Computed values

r2SCAN meta-GGA gives SrAgF4 in #88 an EFG tensor eigenvalue V_zz for F of 11.1 ×10²¹ V/m² and a η of the EFG at F of 0.16.